{"compound": "Al7AsP6", "space_group": "Imm2", "system": "neutral aluminum-on-phosphorus antisite defect (site 2 of 3), 28-atom cell", "method": "PBEsol+D3(BJ)", "remark": "doubtful: the moment doesn't fit the electron count, so bands are partly filled on this k-mesh", "calculated HOMO-LUMO gap [eV]": 0.000}
{"compound": "AgAlZr", "space_group": "I4mm", "method": "r2SCAN+SOC", "atomic volume [Å³ per atom]": 18}
{"compound": "NbS2 (niobium(IV) sulfide)", "space_group": "P42/mnm", "method": "r²SCAN", "unit-cell parameter a [Å]": 6.040, "unit-cell edge length c [Å]": 3.358, "density ρ [g cm⁻³]": 4.257, "average nearest-neighbor distance [Å]": 2.427, "Nb–neighbour distance averaged over the 6 closest atoms [Å]": 2.458, "experiment": "NbS2 (rhombohedral, R3m): density 4.4 g/cm³ (298 K)"}
{"compound": "Ti4Ru5Sn", "space_group": "P4/mmm", "system": "(110) surface, 6.5 Å film", "method": "PET-OMat-S (machine-learned potential)", "surface formation energy [J/m^2]": 2.1}
{"compound": "(001) Ag3Au2 surface", "space_group": "C2/m", "system": "4.5 Å film", "method": "r²SCAN", "WF [eV]": 4.4}
{"compound": "stannite-type CuGaSe4Zn2", "method": "PET-OMAD-S (machine-learned potential)", "Hill-averaged shear modulus G_H [GPa]": 27.96, "VRH Young's modulus [GPa]": 73.32, "second-order elastic constant C11 [GPa]": 87.44, "second-order elastic constant C12 [GPa]": 52.95, "second-order elastic constant C13 [GPa]": 53.51, "second-order elastic constant C33 [GPa]": 87.25}
{"compound": "CsGdS2", "space_group": "R-3m", "system": "rubidium replacing cesium, 1 in 7", "method": "optPBE-vdW", "total magnetization of the cell [Bohr magnetons]": 49, "max. atomic spin moment m_s [Bohr magnetons]": 6.757}
{"compound": "AgAu5", "system": "(10-10) slab, about 9 Å thick ({11-20} on the underlying hexagonal axes), with Cu for the outermost Au", "method": "HSE", "remark": "doubtful", "electronic DOS in a window of about ±0.2 eV centered on the Fermi energy [states/eV per atom]": 0.190}